Task: estimate the r2SCAN + SOC result for Ta₄Ir₅Sb₅ in #82 (remark: The undoped crystal's own electrons and holes change the coefficient by 10 μV/K or more up to 10¹⁸ per cm³ at 900 K, and the second set's often at heavier doping and lower temperature too. Those values hang on the gap, and on giving electrons and holes the same relaxation time. HSE06 gives these bands a gap of 1.53 eV).
Answer: ni at 600 K 4.5e+15 cm⁻³ and ni at 900 K 3.4e+17 cm⁻³

Q: What does HSE06 + SOC give for TaNiP in #62?
A: The ni at 300 K is 1.3e+20 cm⁻³, the ni at 600 K is 2.1e+20 cm⁻³ and the ni at 900 K is 3.6e+20 cm⁻³.